Crystal & Space group & System & Functional & Density of states within about 0.4 eV of the Fermi energy [states/eV per atom] \\
\hline
VNbTaN3 & P-6, hexagonal & S incorporated on the N sublattice (S(N)), 5.56% S & r2SCAN+rVV10 & 0.257 \\